DFT results

Compound & Space group & Theory & High-frequency edge of the phonon DOS [cm⁻¹] & Zone-center wavenumber νLO of the highest longitudinal mode [cm⁻¹] & Phonon band center [cm⁻¹] & Debye temp. (from avg. phonon frequency) [K] & Largest gap in the phonon spectrum [cm⁻¹] & Phonon zero-point energy EZP [meV atom⁻¹] \\
\hline
LaTiSbO6 & P312, No. 149 & r2SCAN meta-GGA & 714 & 714 & 363 & 696 & 14 & 67.4 \\